According to r²SCAN+U, triclinic Li3NiMn3O8 (space group #2) has an atomic volume of 9.4 Å^3/atom.
At the r²SCAN level, monoclinic ordered Ti2Te2.5S0.5 (space group #12) shows an elastic constant C46 of -3.1 GPa.
According to r²SCAN, monoclinic SrAu2Sn3 (space group #12) has a principal EFG component Vzz at the Sr site of 3.48 ×10²¹ V/m², an electric field gradient asymmetry η at the strontium nucleus of 0.05, a Sr quadrupolar coupling magnitude of 25.7 MHz and a highest nuclear quadrupole resonance frequency of strontium of 4.28 MHz.
According to r²SCAN, tetragonal RbSn (space group #142) has an elastic constant C11 of 21.0 GPa, an elastic constant C12 of 8.9 GPa, an elastic constant C13 of 8.1 GPa, an elastic constant C33 of 25.5 GPa, an elastic constant C44 of 8.5 GPa and an elastic constant C66 of 9.3 GPa.
At the r²SCAN+rVV10 level, monoclinic SbH3C2O4F6 (space group #9) shows an electron effective mass at 3° from the normal to the bc plane of 8.9 m₀.
According to HSE06, cubic Fr2KScCl6 (space group #225) has a calculated band gap of 5.69 eV.
According to r²SCAN+rVV10, KAc2US6 (space group R3) has an unsigned on-site spin magnetic moment (U, w/ SOC) of 1.08 μB and a net spin magnetisation including spin-orbit coupling of 0.93 μB per formula unit.
At the r²SCAN level, tetragonal TbFe2Ge2 (space group #139) shows an unscreened Drude plasma energy of 3.93 eV, an unscreened plasma energy (minimum over polarisation directions) of 3.72 eV, a lowest bulk plasmon energy of 16.48 eV, a plasmonic FOM (−Re ε/Im ε) at 633 nm of 0.05, a solar absorptance of an opaque sample of 48 % and a visible transmittance T_vis at a film thickness of 10 nm of 33 %.
At the r²SCAN+U shifted to the HSE06 gap level, triclinic Y2Co(SO4)2(TeO3)2 (space group #2) shows an energy at which direct absorption first reaches 1 per micrometre of 5.18 eV, a calculated optical absorption onset relative to Eg of 0.44 eV, an energy at which direct absorption first reaches 10 per micrometre of 6.04 eV, an α_dir(589 nm) of 0.00 per μm and an ideal PCE at 0.5 μm absorber thickness (direct transitions only) of 0.0 %.
At the r²SCAN level, orthorhombic CeFe3B2 (space group #65) shows a plasma energy ħω_p of 3.23 eV, a square root of the mean-square Fermi velocity of 2.79 ×10⁵ m/s, a ρ·λ of 14.5 ×10⁻¹⁶ Ω m², a lowest plasma frequency ωp of 2.76 eV, a maximum plasma energy ħω_p of 3.76 eV and a ρ0λ along the best axis of 12.2 ×10⁻¹⁶ Ω m².
At the r²SCAN+rVV10 level, tetragonal BaCoZnP (space group #129) shows an interband imaginary permittivity ε″ at 0.5 eV of 39, an interband imaginary permittivity ε″ at 0.75 eV of 39, an interband imaginary permittivity ε″ at 1 eV of 30, an interband imaginary permittivity ε″ at 1.25 eV of 21, an interband imaginary permittivity ε″ at 1.5 eV of 14 and an interband imaginary permittivity ε″ at 2 eV of 8.3.
At the r²SCAN level, tetragonal Ca2Pd4GaSb3 (space group #115) shows a plasma energy ħω_p of 4.82 eV, a square root of the mean-square Fermi velocity of 6.35 ×10⁵ m/s, a ρ·λ of 13.9 ×10⁻¹⁶ Ω m², a lowest plasma frequency ωp of 4.29 eV, a maximum plasma energy ħω_p of 5.07 eV and a ρ0λ along the best axis of 12.2 ×10⁻¹⁶ Ω m².
At the r²SCAN level, tetragonal Ni6RhPd (space group #123) shows an interband imaginary permittivity ε″ at 3 eV of 11 and an interband imaginary permittivity ε″ at 5 eV of 4.8.
At the r²SCAN+rVV10 level, triclinic C7H4N2F2 (space group #2) shows an energy above the convex hull of 361 meV atom⁻¹, a cohesive energy per atom of 5.20 eV atom⁻¹ and a D_calc of 1.64 g cm⁻³.
According to r²SCAN + spin-orbit coupling, Mn2VSe4 (space group C2/m) has a MAE per unit volume of 0.10 MJ/m³, a magnetic anisotropy ΔE of 0.030 meV per magnetic atom, an anisotropy field Ba of 0.29 T, a hardness parameter κ of 0.40, an upper limit of the energy product of 139 kJ/m³ and a spin-only saturation magnetization μ₀M_s of 0.90 T.
According to r²SCAN+U+rVV10, monoclinic NaTi2I6 (space group #5) has a magnetization M of 0.33 Bohr magnetons per atom.